Crystal  Case  Functional  Remark  Share of the named motion in the band [%]
bare monoclinic HfO2(-111)  band of the rock of CH3 bonded to Si (mixed with the antisymmetric Si-C stretch of CH3 bonded to Si; the 2nd highest in wavenumber of 3 such; 2 modes per cell) at the reacting site after the step SiMe3Cl → SiMe3* + Cl*, 1.3 nm² cell  r2SCAN+rVV10  the product may have lower forms  55
a-SiO2 terminated by OH at an areal density of 4.1 nm⁻²  band of the rock of CH3 bonded to C (2 modes per cell) at the reacting site after the step O-H* + SiMe3(NEt2) → O-SiMe2(NEt2)* + CH4, cell area 1.5 nm²  r2SCAN+rVV10  one small patch, and a learned potential made the glass; the product may have lower forms  53